Computed values

At the SevenNet-0+D3(BJ) (machine-learned potential) level, a neutral H interstitial in α-cristobalite SiO2 [P43212] (24-atom cell, Si-rich) shows a ΔE<sub>f</sub> of 2.38 eV.

According to DFT (PBE), the (11-20) surface of Ga3Al2Sb5 [R3m] (4.4 Å film) has an electron affinity χ of 3.83 eV.

At the DFT (PBE) level, a (010) slab of TaTiGe<sub>2</sub> [Amm2] (7.5 Å film) shows a density of states within about 0.2 eV of the Fermi energy of 0.779 states/eV per atom.

According to DFT (PBEsol), neutral Ga<sub>i</sub> in ordered Sc<sub>3</sub>Ga<sub>0.5</sub>Al<sub>0.5</sub>C [P4/mmm] (30-atom cell) has a maximum atomic displacement in the host lattice of 1.091 Å.

At the MACE-MPA-0+D3(BJ) (machine-learned potential) level, a (100) slab of ordered In<sub>0.5</sub>Ga<sub>0.5</sub>Sb [Pmn2<sub>1</sub>] (8.8 Å film) shows a surface energy γ of 0.55 J/m2.

At the DFT (PBE) level, neutral V<sub>Sc</sub> in TaScB<sub>4</sub> [Pmmm] (under -1.5% of biaxial strain in the (001) plane ({10-10} on the underlying hexagonal axes), 24-atom cell, from the pure elements) shows a ΔE<sub>f</sub> of 4.48 eV.

According to DFT (PBEsol), a (100) slab of RuMoRbAs<sub>2</sub> [I-4m2] (3.9 Å film) has a density of states within about 0.2 eV of the Fermi energy of 1.020 states/eV per atom.

According to DFT (PBEsol), a (10-10) slab of ordered W<sub>0.5</sub>Mo<sub>0.5</sub>C [P-3m1] (7.6 Å film) has a density of states within about 0.2 eV of the Fermi energy of 0.372 states/eV per atom.